DFT results

Mg₂ZnO₃ (#139), -1.6% biaxial strain in the (001) plane; DFT (PBEsol); calculated smallest direct gap 3.436 eV